First-principles data

aqueous [Cu(NO₂)(H₂O)₅]⁺ ion, octahedral, doublet, ligand bound by 1 N; ligand, in any protonation state: nitrite by B3LYP-D4/C-PCM with no outer waters -> Cu–N(ligand) bond length 2.030 Å, shortest Cu–OH2 bond length 2.036 Å, longest Cu–OH2 bond length 2.323 Å